With RPBE//rev-vdW-DF2, we obtain for scission of surface-bound CCC into surface-bound C2 and a carbon adatom on the Si termination of Mo₃Si(110) an activation barrier from the adsorbed reactant of 1.08 eV.

With RPBE//rev-vdW-DF2, we obtain for H transfer to the surface, BHOC(CH₃)(CHC(CH₃)(O))* → BOC(CH₃)(CHC(CH₃)(O))* + H*, on Ru(101̄5) an activation barrier from the adsorbed reactant of 0.05 eV.

Calculations on CHCHO* dissociation into HCO* and CH* on Ni(111) with optB88-vdW//rev-vdW-DF2 (remark: the same calculation in rev-vdW-DF2 missed its lab check) yield an activation barrier from the adsorbed reactant of 0.82 eV.

With r2SCAN+rVV10//rev-vdW-DF2, we obtain for the loss of one Cl atom from adsorbed MoCl₄ to the Mo(110) surface, leaving MoCl₃* and Cl*, at an oxygen precoverage of 10.7 atoms per nm² (slab cell with a surface area of 1.12 nm²) (remark: the same calculation in rev-vdW-DF2 missed its lab check on clean surfaces' barriers; it may split as it lands; a ligand has nearly left the adsorbed molecule; the layer has a lower arrangement that the search missed) an activation barrier from the adsorbed reactant of 0.04 eV.